Simulation summary

At the PET-MAD-S 1.6 (machine-learned potential) level, BaSrMg2Ag2 [Cmcm, #63] shows a G_H of 14.84 GPa, an aggregate Young's modulus Y (VRH) of 38.26 GPa, a highest Gamma-point phonon wavenumber of the calculated cell of 232.6 cm^-1, a ΔE vs. Fmm2 order of -0.789 meV atom⁻¹, a VRH Poisson's ratio of 0.289 and a longitudinal sound velocity v_l (polycrystalline) of 3.313 km/s. At the PET-OMAD-S+D3(BJ) (machine-learned potential) level, Zr4SnS10 [C2/m, #12] shows a G_H of 29.85 GPa, an aggregate Young's modulus Y (VRH) of 73.90 GPa and a VRH Poisson's ratio of 0.238. According to Stillinger-Weber (force field), Hg4CdSe2Te3 [R3m] has a G_H of 17.29 GPa, an aggregate Young's modulus Y (VRH) of 46.08 GPa, an elastic stiffness coefficient c11 of 70.97 GPa, an elastic stiffness coefficient c12 of 34.21 GPa, an elastic stiffness coefficient c13 of 32.17 GPa and an elastic stiffness coefficient c33 of 74.38 GPa. According to GGA-PBEsol, Mg3Cd3Se2Te4 [P3m1] has a G_H of 13.40 GPa, an aggregate Young's modulus Y (VRH) of 36.26 GPa, an elastic stiffness coefficient c11 of 61.10 GPa, an elastic stiffness coefficient c12 of 34.52 GPa and an elastic stiffness coefficient c13 of 28.73 GPa. At the SevenNet-l3i5 (machine-learned potential) level, Ag2Cu7 [P-31m, #162] (using the Ni2Cu7 cell parameters) shows a G_H of 56.76 GPa, an aggregate Young's modulus Y (VRH) of 160.7 GPa, an elastic stiffness coefficient c11 of 474.5 GPa, an elastic stiffness coefficient c12 of 313.9 GPa, an elastic stiffness coefficient c13 of 224.1 GPa and an elastic stiffness coefficient c33 of 412.8 GPa. At the PET-OMat-S+D3(BJ) (machine-learned potential) level, SnHfBr6 [C2/m, #12] shows a G_H of 9.18 GPa, an aggregate Young's modulus Y (VRH) of 23.42 GPa and a VRH Poisson's ratio of 0.276. According to PET-OMat-S (machine-learned potential), Cd2Zn5S7 [R3m] has a G_H of 27.28 GPa, an aggregate Young's modulus Y (VRH) of 71.41 GPa, an elastic stiffness coefficient c11 of 97.23 GPa, an elastic stiffness coefficient c12 of 45.33 GPa, an elastic stiffness coefficient c13 of 38.28 GPa and an elastic stiffness coefficient c33 of 123.2 GPa. At the r²SCAN level, Ta2Ni2AlIn [P-4m2, #115] (using the Ta2Pt2AlIn cell parameters) shows a G_H of 63.60 GPa, an aggregate Young's modulus Y (VRH) of 151.9 GPa, an elastic stiffness coefficient c11 of 168.7 GPa, an elastic stiffness coefficient c12 of 42.75 GPa and an elastic stiffness coefficient c13 of 38.10 GPa. According to MACE-MPA-0 (machine-learned potential), Pt6Mn5Al [C2/m, #12] (remark: not the ground state) has a G_H of 58.89 GPa, an aggregate Young's modulus Y (VRH) of 157.1 GPa, a VRH Poisson's ratio of 0.333, a longitudinal sound velocity v_l (polycrystalline) of 4.183 km/s, a S-wave velocity of the polycrystalline material of 2.091 km/s and an elastic-constant Debye temperature T_D of 282.4 K. According to MACE-MPA-0 (machine-learned potential), CaPbTe2 [P4/mmm, #123] has a G_H of 21.44 GPa, an aggregate Young's modulus Y (VRH) of 53.87 GPa, an elastic stiffness coefficient c11 of 62.17 GPa, an elastic stiffness coefficient c12 of 33.35 GPa, an elastic stiffness coefficient c13 of 14.28 GPa and an elastic stiffness coefficient c33 of 83.52 GPa. According to MACE-MPA-0 (machine-learned potential), Ca7Bi3O2 [I4/mmm, #139] has a G_H of 28.50 GPa, an aggregate Young's modulus Y (VRH) of 68.94 GPa, an elastic stiffness coefficient c11 of 79.30 GPa, an elastic stiffness coefficient c12 of 25.15 GPa, an elastic stiffness coefficient c13 of 22.44 GPa and an elastic stiffness coefficient c33 of 60.70 GPa. At the PET-OMat-S (machine-learned potential) level, Zr6NO [R-3, #148] shows a G_H of 59.29 GPa, an aggregate Young's modulus Y (VRH) of 153.9 GPa, an elastic stiffness coefficient c11 of 196.4 GPa, an elastic stiffness coefficient c12 of 88.87 GPa, an elastic stiffness coefficient c13 of 88.52 GPa and an elastic stiffness coefficient c33 of 221.6 GPa. At the PET-MAD-S 1.6 (machine-learned potential) level, CaCuAs [P4/nmm, #129] shows a G_H of 38.30 GPa, an aggregate Young's modulus Y (VRH) of 95.14 GPa, an E − E(P63/mmc) of 93.08 meV atom⁻¹, a VRH Poisson's ratio of 0.242, a longitudinal sound velocity v_l (polycrystalline) of 4.701 km/s and a S-wave velocity of the polycrystalline material of 2.743 km/s. At the PET-OMAD-S (machine-learned potential) level, Nb2WSi3C6 [P3m1] shows a G_H of 58.22 GPa, an aggregate Young's modulus Y (VRH) of 159.8 GPa, an elastic stiffness coefficient c11 of 325.7 GPa, an elastic stiffness coefficient c12 of 121.8 GPa, an elastic stiffness coefficient c13 of 145.0 GPa and an elastic stiffness coefficient c33 of 418.2 GPa. At the MACE-MPA-0 (machine-learned potential) level, FePt5 [P4/mmm, #123] shows a G_H of 69.56 GPa, an aggregate Young's modulus Y (VRH) of 190.8 GPa, an elastic stiffness coefficient c11 of 380.9 GPa, an elastic stiffness coefficient c12 of 149.0 GPa, an elastic stiffness coefficient c13 of 210.8 GPa and an elastic stiffness coefficient c33 of 324.4 GPa. At the PET-OMat-S (machine-learned potential) level, Co2AuSn4 [R-3m, #166] shows a G_H of 37.64 GPa, an aggregate Young's modulus Y (VRH) of 99.52 GPa, an elastic stiffness coefficient c11 of 134.7 GPa, an elastic stiffness coefficient c12 of 72.33 GPa, an elastic stiffness coefficient c13 of 65.85 GPa and an elastic stiffness coefficient c33 of 163.3 GPa. At the MACE-MPA-0 (machine-learned potential) level, Fe4PtPd [F-43m, #216] shows a G_H of 80.04 GPa, an aggregate Young's modulus Y (VRH) of 207.4 GPa, an elastic stiffness coefficient c11 of 258.2 GPa, an elastic stiffness coefficient c12 of 124.9 GPa, an elastic stiffness coefficient c44 of 90.45 GPa and a VRH Poisson's ratio of 0.296. At the PET-MAD-S 1.6 (machine-learned potential) level, Hf3MoC4 [I4/mmm, #139] shows a G_H of 151.0 GPa, an aggregate Young's modulus Y (VRH) of 376.3 GPa, an elastic stiffness coefficient c11 of 528.4 GPa, an elastic stiffness coefficient c12 of 114.2 GPa, an elastic stiffness coefficient c13 of 98.06 GPa and an elastic stiffness coefficient c33 of 545.9 GPa. According to SevenNet-0 (machine-learned potential), Ag6In2SnSb [P-6m2, #187] has a G_H of 4.77 GPa, an aggregate Young's modulus Y (VRH) of 13.97 GPa, an elastic stiffness coefficient c11 of 78.96 GPa, an elastic stiffness coefficient c12 of 77.00 GPa, an elastic stiffness coefficient c13 of 43.72 GPa and an elastic stiffness coefficient c33 of 96.11 GPa. According to PET-OMat-S (machine-learned potential), CoNi2Ge4 [R-3m, #166] has a G_H of 48.20 GPa, an aggregate Young's modulus Y (VRH) of 128.8 GPa, an elastic stiffness coefficient c11 of 176.8 GPa, an elastic stiffness coefficient c12 of 128.0 GPa, an elastic stiffness coefficient c13 of 80.93 GPa and an elastic stiffness coefficient c33 of 241.9 GPa. At the PET-OMat-S (machine-learned potential) level, Fe6TlGe [P4/mmm, #123] shows a G_H of 53.03 GPa, an aggregate Young's modulus Y (VRH) of 138.6 GPa, an elastic stiffness coefficient c11 of 156.0 GPa, an elastic stiffness coefficient c12 of 93.41 GPa, an elastic stiffness coefficient c13 of 107.0 GPa and an elastic stiffness coefficient c33 of 149.9 GPa. According to PET-OMat-S (machine-learned potential), Ir7Fe2 [P-31m, #162] (remark: not the ground state) has a G_H of 170.8 GPa, an aggregate Young's modulus Y (VRH) of 348.6 GPa, an elastic stiffness coefficient c11 of 367.6 GPa, an elastic stiffness coefficient c12 of -8.26 GPa, an elastic stiffness coefficient c13 of -13.94 GPa and an elastic stiffness coefficient c33 of 430.2 GPa. At the EAM (force field) level, Co4PdPt [Cm, #8] shows a G_H of 58.71 GPa, an aggregate Young's modulus Y (VRH) of 160.3 GPa, a VRH Poisson's ratio of 0.366, a longitudinal sound velocity v_l (polycrystalline) of 4.807 km/s, a S-wave velocity of the polycrystalline material of 2.212 km/s and an elastic-constant Debye temperature T_D of 320.6 K. At the PET-OMat-S (machine-learned potential) level, Ag3Ni [P4/mmm, #123] shows a G_H of 27.01 GPa, an aggregate Young's modulus Y (VRH) of 74.64 GPa, an elastic stiffness coefficient c11 of 146.2 GPa, an elastic stiffness coefficient c12 of 67.22 GPa, an elastic stiffness coefficient c13 of 101.8 GPa and an elastic stiffness coefficient c33 of 113.6 GPa.